DFT results

V<sub>Zn</sub> in Ga1 In1 O4 Zn1 (space group P2/m) (row-ordered Ga/Zn, q = +1, S = 1/2, approximately C1 symmetry) was studied in DD-PBE0 on HSE06 geometries (remark: the state is in doubt), where its total gallium spin population equals 0.00 electrons, its total indium spin population equals 0.01 electrons, its total oxygen spin population equals 0.98 electrons and its total zinc spin population equals 0.01 electrons. A vacancy of N next to interstitial H in wurtzite GaN (space group P63mc) (charge +1, spin 1/2, about Cs symmetry) was studied in HSE06 hybrid DFT (remark: this charge is never the stable one), where its total gallium spin population equals 0.52 electrons, its total hydrogen spin population equals 0.16 electrons and its total nitrogen spin population equals 0.32 electrons.